Computed values

1. silica [C2], neutral Si self-interstitial, calculated in a cell of 24 atoms: PBEsol largest shift of a host atom 1.496 Å
2. HfZr₃O₈ [Amm2], neutral O vacancy defect (site 4 of 6), calculated in a cell of 24 atoms: r2SCAN largest shift of a host atom 0.088 Å
3. HfZr₂S₆ [P-3m1], neutral H at an interstitial site, calculated in a cell of 36 atoms: PBEsol largest shift of a host atom 0.389 Å
4. HfTiSi₂ [Pmc2₁], neutral Ti self-interstitial, calculated in a cell of 32 atoms: LDA largest shift of a host atom 0.727 Å